Compound & Symmetry & System & Functional & Result & lab value \\
\hline
CdCu$_2$ & I4/mmm, no. 139 & - & DFT (PBE) & density ρ 8.916 g/cm^3; average distance from each atom to its closest neighbor 2.601 Å; unit cell dimension a 3.076 Å; c 9.429 Å; mean Cd-site bond distance (CN = 14) 2.893 Å & CdCu2 (P63/mmc): density = 9.01 g/cm³ \\
InAl$_2$Sb$_3$ & P3m1, no. 156 & - & DFT (PBE) & density ρ 4.590 g/cm^3; average distance from each atom to its closest neighbor 2.721 Å; unit cell dimension a 4.498 Å; c 11.03 Å; mean Sb-site bond distance (CN = 4) 2.757 Å & - \\
InGaSe$_2$ & P4/mmm, no. 123 & - & DFT (PBE) & density ρ 5.975 g/cm^3; average distance from each atom to its closest neighbor 2.868 Å; unit cell dimension a 4.057 Å; c 5.784 Å; mean Se-site bond distance (CN = 6) 2.876 Å & - \\
InScPI & P4mm, no. 99 & - & rev-vdW-DF2 & density ρ 4.404 g/cm^3; average distance from each atom to its closest neighbor 2.854 Å; unit cell dimension a 3.688 Å; c 8.808 Å; mean Sc-site bond distance (CN = 5) 2.686 Å & - \\
NiPd & R$\bar{3}$m, no. 166 & - & DFT (PBE) & density ρ 10.26 g/cm^3; average distance from each atom to its closest neighbor 2.630 Å; unit cell dimension a 2.698 Å; c 12.72 Å; mean Ni-site bond distance (CN = 12) 2.664 Å & - \\
W$_3$Ta$_4$ & R3m, no. 160 & - & DFT (PBEsol) & density ρ 17.54 g/cm^3; average distance from each atom to its closest neighbor 2.750 Å; unit cell dimension a 3.023 Å; c 45.76 Å; mean Ta-site bond distance (CN = 12) 2.929 Å & - \\
ZrTiTa$_2$Si$_4$ & Pmm2, no. 25 & - & r2SCAN meta-GGA & density ρ 7.962 g/cm^3; average distance from each atom to its closest neighbor 2.600 Å; unit cell dimension a 3.637 Å; lattice constant b 7.517 Å; c 4.678 Å; avg. 1NN shell distance (Ta site) 2.769 Å & - \\
Pb$_2$TiNbO$_6$ & P4/mmm, no. 123 & - & DFT (PBEsol) & density ρ 8.554 g/cm^3; average distance from each atom to its closest neighbor 2.131 Å; unit cell dimension a 3.984 Å; c 7.962 Å; mean Pb-site bond distance (CN = 12) 2.819 Å & - \\
AuScPb2 & Fm-3m & - & DFT (PBE) & density ρ 11.04 g/cm^3; average distance from each atom to its closest neighbor 3.177 Å; unit cell dimension a 7.337 Å; mean Pb-site bond distance (CN = 8) 3.177 Å & - \\
Zn2GeTe3 & P3m1 & - & rev-vdW-DF2 & density ρ 5.118 g/cm^3; average distance from each atom to its closest neighbor 2.691 Å; unit cell dimension a 4.329 Å; c 11.72 Å; avg. 1NN shell distance (Te site) 2.715 Å & - \\
ZrTi2O6 & C222 & - & DFT (PBE) & density ρ 2.387 g/cm^3; average distance from each atom to its closest neighbor 1.837 Å; unit cell dimension a 5.819 Å; lattice constant b 10.41 Å; c 6.500 Å; mean Zr-site bond distance (CN = 4) 1.968 Å & ZrTi2O6 (srilankite, Pbcn): density = 4.77 g/cm³ \\
NiBr$_2$ & R$\bar{3}$m, no. 166 & - & rev-vdW-DF2 & density ρ 5.297 g/cm^3; average distance from each atom to its closest neighbor 2.531 Å; unit cell dimension a 3.645 Å; c 17.86 Å; mean Br-site bond distance (CN = 3) 2.531 Å & density = 5.1 g/cm³, a = 3.73, c = 18.34 Å (C19) \\
ScAlP$_2$ & P3m1, no. 156 & - & DFT (PBE) & density ρ 2.362 g/cm^3; average distance from each atom to its closest neighbor 2.430 Å; unit cell dimension a 4.032 Å; c 6.685 Å; mean Sc-site bond distance (CN = 4) 2.540 Å & - \\
GeSiO4 & P2/m & - & DFT (PBEsol) & density ρ 5.281 g/cm^3; average distance from each atom to its closest neighbor 1.809 Å & - \\
Ag3Sn & Pm-3m & - & DFT (PBEsol) & density ρ 10.10 g/cm^3; average distance from each atom to its closest neighbor 2.952 Å; unit cell dimension a 4.175 Å; mean Sn-site bond distance (CN = 12) 2.952 Å & Ag3Sn (Cu3Ti type (oP8), Pmmn): density = 9.93 g/cm³ \\
Cr$_2$WMoN$_4$ & P3m1, no. 156 & ordered, space group P3m1, 14% unlike pairs & DFT (PBE) & density ρ 9.940 g/cm^3; average distance from each atom to its closest neighbor 2.083 Å; unit cell dimension a 2.783 Å; c 21.91 Å & - \\
Ga2AlSb3 & I-4m2 & - & DFT (PBEsol) & density ρ 5.105 g/cm^3; average distance from each atom to its closest neighbor 2.653 Å; unit cell dimension a 4.338 Å; c 18.38 Å; mean Sb-site bond distance (CN = 4) 2.655 Å & - \\
TiSi & Fm-3m & - & DFT (PBE) & density ρ 3.818 g/cm^3; average distance from each atom to its closest neighbor 2.547 Å; unit cell dimension a 5.093 Å; mean Si-site bond distance (CN = 6) 2.547 Å & TiSi (orthorhombic, Pnma): density = 4.34 g/cm³ (printed as specific gravity) \\
Mo$_2$Se$_3$Te & P$\bar{3}$m1, no. 164 & - & PBE+D3(BJ) & density ρ 7.405 g/cm^3; average distance from each atom to its closest neighbor 2.563 Å; unit cell dimension a 3.331 Å; c 25.96 Å & - \\
Pt$_2$GeSi & P2$_1$/m, no. 11 & - & DFT (PBE) & density ρ 12.66 g/cm^3; average distance from each atom to its closest neighbor 2.457 Å; unit cell dimension a 5.728 Å; lattice constant b 3.682 Å; c 6.108 Å; interaxial angle β in the conventional cell 90.35 degrees & - \\
PbRuSe4 & Cmmm & - & DFT (PBE) & density ρ 6.418 g/cm^3; average distance from each atom to its closest neighbor 2.546 Å; unit cell dimension a 8.878 Å; lattice constant b 8.959 Å; c 4.061 Å; avg. 1NN shell distance (Se site) 2.728 Å & - \\
Ba2SnTiO6 & P4mm & started as Pm & r2SCAN meta-GGA & density ρ 6.567 g/cm^3; average distance from each atom to its closest neighbor 2.142 Å; unit cell dimension a 5.731 Å; c 4.136 Å; minimum Sn–neighbor distance d$_{min}$ 2.062 Å & - \\
Nb$_3$Si$_5$C$_4$Ge$_4$ & Pm, no. 6 & - & DFT (PBEsol) & density ρ 5.735 g/cm^3; average distance from each atom to its closest neighbor 2.120 Å; unit cell dimension a 5.142 Å; lattice constant b 3.021 Å; c 14.17 Å; interaxial angle β in the conventional cell 94.67 degrees & - \\
rutile VO$_2$ & - & - & DFT (PBEsol) & density ρ 4.763 g/cm^3; average distance from each atom to its closest neighbor 1.907 Å; unit cell dimension a 4.540 Å; c 2.806 Å; mean V-site bond distance (CN = 6) 1.911 Å & density = 4.65 g/cm³ (tetragonal, theoretical density), a = 4.53, c = 2.869 Å (rutile, high-temperature tetragonal phase) \\